Simulation summary

formula & symmetry & theory & result \\
\hline
Y$_2$Au$_3$Si$_2$ & C2/m & DFT (r2SCAN) & worst-axis ρ$_{0λ}$ 47.7 ×10⁻¹⁶ Ω m² \\
Ni$_6$Zn$_2$Al & P$\bar{6}$2m & DFT (r2SCAN) & average Bader volume of Ni 12.4 Å³; average Bader volume of Zn 11.0 Å³; average Bader volume of Al 5.1 Å³ \\
YPdPt$_4$ & F$\bar{4}$3m & DFT (r2SCAN) & atomic volume 17 Å³/atom \\
C$_{11}$H$_{17}$NO$_6$ & P2$_1$ & r²SCAN+rVV10 shifted to the HSE06 gap & refractive index extrapolated to infinite wavelength 1.57; high-frequency relative permittivity 2.47; RI at 589 nm 1.59; optical anisotropy Δn in the long-wavelength limit 0.043; 589 nm birefringence 0.045; ν$_d$ 69 \\
Cs$_3$As$_2$ & C2/c & r²SCAN+rVV10 & net magnetic moment μ 0.2 μB/atom \\
Y$_3$PdPtAgIn$_3$ & P$\bar{6}$ & DFT (r2SCAN) & bulk modulus B$_0$ 92 GPa \\
C13H10FNO & P-1 & r²SCAN + spin-orbit coupling & valence-band spin splitting Δ$_v$ 0.00 meV; valence-band linear Rashba/Dresselhaus spin-splitting coefficient 0.00 eV Å; conduction band spin-splitting energy 0.00 meV; k-linear conduction-band spin-splitting coefficient 0.00 eV Å \\
Sc$_6$Pd$_5$Pt & Immm & DFT (r2SCAN) & atomic volume 18 Å³/atom \\
Au$_{2}$F$_{8}$Ru & P$\bar{1}$ & r²SCAN+rVV10 & theoretical E$_g$ (with SOC) 0.00 eV \\
K$_2$HfTeSe$_2$ & Cmcm & r²SCAN+rVV10 shifted to the HSE06 gap & real part of the refractive index for E ∥ a at 589 nm 2.41; refractive index along the b axis at 589 nm 2.60; real part of the refractive index for E ∥ c at 589 nm 2.99 \\
Pd$_3$Cu$_2$Ag$_3$ & Immm & DFT (r2SCAN) & average interband dielectric loss factor ε″ over the 800–2500 nm band 27 \\
Ca$_2$GeSi$_2$ & C2/m & DFT (r2SCAN) & interband contribution to ε$_2$ at 3 eV 16; interband contribution to ε$_2$ at 5 eV 7.7 \\